Calculated properties

Formula & Space group & System & Functional & Electron band mass [m0] & measured \\
\hline
Cd5S4Se & Imm2 & -1.2% uniaxial strain along [001] & DFT (PBEsol) & 0.10 & - \\
MoS₂ & R3m, #160 & lattice parameters set to MoSe₂ values & GLLB-SC & 0.55 & MoS2 (P63/mmc): electron mass = 0.85 m_e (approximate, electron-doped surface layer, density of order 1e13 cm-2, ARPES) \\